DFT results

| Crystal | Symmetry | System | Method | Remark | Surface energy [J/m²] |
|---|---|---|---|---|---|
| monoclinic As10 Cd1 Cs4 Sb4 | C2 | (100) surface plane | r²SCAN+rVV10 | perhaps lowered by a distortion | 0.17 |